First-principles data

tetragonal Zr₄PtCu (I422) | rev-vdW-DF2 (remark: doubtful: it includes the strain energy of another functional's geometry) | formation enthalpy: -0.48 eV per atom
La2Y3 (R-3m) | PET-OMAD-S (machine-learned potential) | formation enthalpy: 0.07 eV per atom
cubic Ta₆PdPt (Pm3̄) | r2SCAN meta-GGA | formation enthalpy: -0.31 eV per atom
SrScAgTe3 (P21/m) | PET-OMat-S (machine-learned potential) | formation enthalpy: -1.13 eV per atom
orthorhombic BaPb₄Te₂S₃ (Imm2) | HSE06 hybrid DFT | formation enthalpy: -0.80 eV per atom
tetragonal TiMo₂Ga₂ (P4/mbm) | DFT (PBEsol) | formation enthalpy: -0.25 eV per atom
tetragonal Ca₃AgIn₂ (P4/mmm) | vdW-DF-cx (remark: doubtful: it includes the strain energy of another functional's geometry) | formation enthalpy: -0.44 eV per atom
monoclinic Cd₂ZnTe₃ (C2) | r2SCAN+D4 | formation enthalpy: -0.54 eV per atom